DFT results

Calculations on TaB4 (space group P63/mmc) with HISS+SOC yield a lowest Γ-point phonon frequency excluding acoustic modes (imaginary reported as negative) of 107.9 cm^-1.
Calculations on Nb5 Ni1 (space group P4/mmm, #123) with HSE06 yield a lowest Γ-point phonon frequency excluding acoustic modes (imaginary reported as negative) of 53.79 cm^-1.